[DD-PBE0 on HSE06 geometries] baddeleyite-type hafnium oxide, substitutional Mg on the Hf site complexed with substitutional Ta on the Hf site, charge -2, spin 1/2, about C1 symmetry, nucleus: Ta with 7 O at 1.98 to 2.25 Å, part of the defect and with the most spin: atomic spin population (Voronoi partitioning) = 0.662 electrons